crystal	space group	case	theory	near-Fermi-level density of states (DOS, window half-width ≈ 0.4 eV) [states/eV per atom]
ZrCo3B2	R-3m	Y substituting for Zr (site 1 of 2), 1 in 6	r²SCAN+rVV10+SOC	0.534